rhombohedral CrMnO₁₂P₃Ti (R3c) by Boltzmann equation in r²SCAN+U => proportion of κ_lat due to intermode phonon tunnelling at 300 K (Boltzmann transport, r²SCAN+U) 24.36 %, average frequency-normalised phonon broadening at 300 K at the r2SCAN+U level 2.7 %
Ag5Zn4In (P4/mmm) by r²SCAN => mean atomic volume 16.4 Å3/atom
orthorhombic intermetallic Sc₆Co₂In(100) surface (Immm) by r²SCAN => specific surface energy 1.41 J/m²
monoclinic AsGeLa₄Te₂ (P2/m) by r²SCAN, from the optical spectrum => free-carrier plasma energy 3.02 eV